Simulation summary

SnCdAsSb (space group Cc, no. 9) was studied in rVV10, where its ΔHf equals -0.05 eV/atom.
Zn5MgS4Se2 (space group P3m1, no. 156) was studied in PET-OMat-S (machine-learned potential), where its ΔHf equals -0.87 eV/atom.
PtIrMg4Si2 (space group P-6m2, no. 187) was studied in rev-vdW-DF2, where its ΔHf equals -0.61 eV/atom.
MgAs2O6 (space group C2/m, no. 12) was studied in SevenNet-l3i5 (machine-learned potential), where its ΔHf equals -1.44 eV/atom.